Computed values

1. Ir(cyclo[CH2CH2CHCHCH2CHCHCH])(EtCp) adsorbed on Al/Ir-terminated IrAl(110): rev-vdW-DF2 shortest Ir-Al distance (adsorbate Ir, surface Al) 2.49 Å, d_min(Ir_ads-Ir_surf) 2.81 Å, shortest C-Ir distance (adsorbate C, surface Ir) 2.21 Å, longest carbon-carbon bond length in the adsorbate 1.55 Å, max. Ir-C bond length (adsorbate) 2.22 Å